First-principles data

[optB88-vdW//r²SCAN+rVV10] amorphous HfO₂ bearing 6.7 fluorine atoms per square nanometer, reaction HfCl4 → HfCl3* + Cl* at a full inhibitor layer of aniline (bound by aniline → aniline*; 3.3 per nm²), less one molecule per cell,, in-plane cell area 1.19 nm² (remark: not checked against measurements; a lower path may exist; one patch of a glass that a learned potential made; the slab has a lower form; the top may be a constrained point on the way into the layer; the top of the way in, as none of the reaction's own was located): ΔETS (vs. separated reactants) = -0.78 eV, change in transition-state energy due to the inhibitor (inhibited − uninhibited, most favorable site on each) = 0.38 eV
[optB88-vdW//r²SCAN+rVV10] clean Ru(101̄0), reaction Hf(NMe2)4 → C8H23HfN4* + H* (by C-H scission; Hf(NMe2)4 = tetrakis(dimethylamido)hafnium) at a full inhibitor layer of aniline (bound by aniline → C6H6N* + ½ H2; 3.3 per nm²), less one molecule per cell,, in-plane cell area 0.92 nm² (remark: not checked against measurements; its electronic state is in doubt; r2SCAN+rVV10's magnetism here may be an artefact): ΔETS (vs. separated reactants) = -0.55 eV, change in transition-state energy due to the inhibitor (inhibited − uninhibited, most favorable site on each) = 3.26 eV, ΔE, separated reactants → adsorbed products = -1.17 eV
[optB88-vdW//r²SCAN+rVV10] clean W(110), reaction HfCp(OMe)3 → C8H13HfO3* + H* (by C-H scission; HfCp(OMe)3 = (cyclopentadienyl)trimethoxohafnium) at a full inhibitor layer of aniline (bound by aniline → C6H6N* + ½ H2; 2.7 per nm²), in-plane cell area 1.48 nm² (remark: not checked against measurements): ΔETS (vs. separated reactants) = 0.35 eV, ETS − EIS, with the adsorbed state as initial state (IS) = 1.38 eV, change in transition-state energy due to the inhibitor (inhibited − uninhibited, most favorable site on each) = 2.78 eV, ΔE, separated reactants → adsorbed products = -0.96 eV
[rev-vdW-DF2//r²SCAN+rVV10] bare (001) surface of tetragonal β-Mo₂N-type W₂N, reaction HfCl4 → HfCl3* + Cl* at a full inhibitor layer of (dimethylamino)trimethylsilane (bound by SiMe3(NMe2) → SiC5H14N* + ½ H2; 2.0 per nm²), less one molecule per cell,, in-plane cell area 1.46 nm² (remark: not checked against measurements; its electronic state is in doubt; the slab has a lower form): ΔETS (vs. separated reactants) = -2.77 eV, ETS − EIS, with the adsorbed state as initial state (IS) = 0.35 eV, change in transition-state energy due to the inhibitor (inhibited − uninhibited, most favorable site on each) = 0.40 eV, ΔE, separated reactants → adsorbed products = -2.84 eV
[rev-vdW-DF2//r²SCAN+rVV10] bare TiN(100), reaction [C3H7O]* + MoCl5 → Cl* + [C3H7O]MoCl4 at a full inhibitor layer of isopropanol (bound by iPrOH → C3H7O* + ½ H2; 5.0 per nm²), 1.78 nm² cell (remark: not checked against measurements; from a constrained structure, not a true saddle): ΔETS (vs. separated reactants) = 1.26 eV
[rev-vdW-DF2//r²SCAN+rVV10] bare Pt(111), reaction Ru(cymene)(chd) → C16H21Ru* + H* (by C-H scission; Ru(cymene)(chd) = (1,3-cyclohexadiene)(p-cymene)ruthenium), 1.07 nm² cell (remark: r2SCAN+rVV10 missed its lab check on barriers; a higher saddle may lie on the way; crowded by its periodic images; its electronic state is in doubt): ΔETS (vs. separated reactants) = -1.77 eV
[optB88-vdW//r²SCAN+rVV10] bare Cu(110), reaction HfCl4 → HfCl3* + Cl* at a full inhibitor layer of aniline (bound by aniline → C6H6N* + ½ H2; 3.7 per nm²), 1.08 nm² cell (remark: not checked against measurements; from a constrained structure, not a true saddle; the inhibitors move aside, over an unknown barrier): ΔETS (vs. separated reactants) = 0.30 eV, ETS − EIS, with the adsorbed state as initial state (IS) = 0.97 eV, change in transition-state energy due to the inhibitor (inhibited − uninhibited, most favorable site on each) = 1.51 eV
[optB88-vdW//r²SCAN+rVV10] clean Co(0001), reaction [C3H9O3Si]* + Ru(tmm)(CO)3 → [C3H9O3Si]Ru(tmm)(CO)2* + CO (Ru(tmm)(CO)3 = tricarbonyl(trimethylenemethane)ruthenium) at a full inhibitor layer of trimethoxy(propyl)silane (bound by Si(nPr)(OMe)3 → SiC6H15O3* + ½ H2; 1.4 per nm²), in-plane cell area 1.47 nm² (remark: not checked against measurements; from a constrained structure, not a true saddle; the true top may be higher): ΔETS (vs. separated reactants) = 1.77 eV, ETS − EIS, with the adsorbed state as initial state (IS) = 2.44 eV
[rev-vdW-DF2//r²SCAN+rVV10] wurtzite CoO(0001) with 5.7 bridging OH per nm² (a model of native cobalt oxide), reaction O-H* + Ru(tmm)(CO)3 → O-Ru(CO)3(tmm·H)* (Ru(tmm)(CO)3 = tricarbonyl(trimethylenemethane)ruthenium) at a full inhibitor layer of 3-hexyne (bound by hexyne + H* → C6H11*; 2.8 per nm²), in-plane cell area 1.40 nm² (remark: not checked against measurements; from a constrained structure, not a true saddle; this method nearly closes the oxide's gap): ΔETS (vs. separated reactants) = 3.41 eV, ETS − EIS, with the adsorbed state as initial state (IS) = 3.73 eV, change in transition-state energy due to the inhibitor (inhibited − uninhibited, most favorable site on each) = 2.97 eV
[ωB97M-V//r²SCAN+rVV10] amorphous Al2O3 with 7.2 OH per nm², reaction O-H* + ZnEt2 → O-ZnEt* + C2H6 (ZnEt2 = diethylzinc) at a full inhibitor layer of (dimethylamino)trimethylsilane (bound by SiMe3(NMe2) + H* → SiC3H9* + C2H7N; 2.7 per nm²), less one molecule per cell,, 1.11 nm² cell (remark: not checked against measurements; one patch of a glass that a learned potential made; the slab has a lower form): ΔETS (vs. separated reactants) = -0.68 eV, ETS − EIS, with the adsorbed state as initial state (IS) = 0.60 eV, change in transition-state energy due to the inhibitor (inhibited − uninhibited, most favorable site on each) = -0.12 eV, ΔE, separated reactants → adsorbed products = -2.63 eV, ΔE_rxn (separated reactants → separated products) = -2.18 eV
[ωB97M-V//r²SCAN+rVV10] a-SiO₂ (4.1 OH/nm²), reaction O-[C3H9Si]* + Al(iBu)3 → O-Al(iBu)2* + [C3H9Si]iBu (Al(iBu)3 = triisobutylaluminium) at a full inhibitor layer of (dimethylamino)trimethylsilane (bound by SiMe3(NMe2) + H* → SiC3H9* + C2H7N; 2.8 per nm²), less one molecule per cell,, in-plane cell area 1.45 nm² (remark: not checked against measurements; one patch of a glass that a learned potential made; the slab has a lower form): ΔETS (vs. separated reactants) = 1.26 eV, ETS − EIS, with the adsorbed state as initial state (IS) = 2.48 eV
[optB88-vdW//r²SCAN+rVV10] (110) face of molybdenum with a half monolayer of atomic oxygen adsorbed in threefold hollow positions (2×1 periodicity), reaction Hf(NMe2)4 → C8H23HfN4* + H* (by C-H scission, on the surface's metal atoms; Hf(NMe2)4 = tetrakis(dimethylamido)hafnium) at a full inhibitor layer of butanethiol (bound by BuSH → C4H9S* + ½ H2; 5.0 per nm²), in-plane cell area 1.82 nm² (remark: not checked against measurements; a higher saddle may lie on the way; an unconfirmed saddle; its electronic state is in doubt): ΔETS (vs. separated reactants) = 2.73 eV, ETS − EIS, with the adsorbed state as initial state (IS) = 3.67 eV, change in transition-state energy due to the inhibitor (inhibited − uninhibited, most favorable site on each) = 4.95 eV
[r²SCAN+rVV10] hydroxylated hexagonal La2O3(0001), with 10.0 OH per nm², reaction [C6H6N]* + HfCl4 → Cl* + [C6H6N]HfCl3 at a full inhibitor layer of aniline (bound by aniline + OH* → C6H6N* + H2O; 3.3 per nm²), 1.20 nm² cell (remark: not checked against measurements; from a constrained structure, not a true saddle; the constraint may raise the top; the products lie above the transition state; the slab has a lower form; the surface has many forms, and lower ones may exist): ΔETS (vs. separated reactants) = -0.49 eV
[rev-vdW-DF2//r²SCAN+rVV10] disordered RuO₂ layer on Ru(0001), with 3.8 OH per nm² (a model of ruthenium's native oxide), reaction O-H* + MoO2Br2 → O-MoOBr2(OH)*, in-plane cell area 1.57 nm² (remark: r2SCAN+rVV10 missed its lab check on barriers; a structure isn't fully relaxed; its electronic state is in doubt; one patch of a glass that a learned potential made; other bonds change too): ΔETS (vs. separated reactants) = -0.78 eV
[ωB97M-V//r²SCAN+rVV10] non-crystalline Si₃N₄ with 4.3 surface NH₂ and 4.3 surface NH per square nanometer, reaction [C6H5O]* + HfCl4 → Cl* + [C6H5O]HfCl3 at a full inhibitor layer of phenol (bound by phenol → C6H5O* + H*; 1.7 per nm²), in-plane cell area 1.16 nm² (remark: not checked against measurements; its edge-sharing tetrahedra may be unusually reactive; one patch of a glass that a learned potential made; the slab has a lower form): ΔETS (vs. separated reactants) = -0.02 eV, ETS − EIS, with the adsorbed state as initial state (IS) = 2.08 eV, ΔE, separated reactants → adsorbed products = -0.76 eV, ΔE_rxn (separated reactants → separated products) = 0.51 eV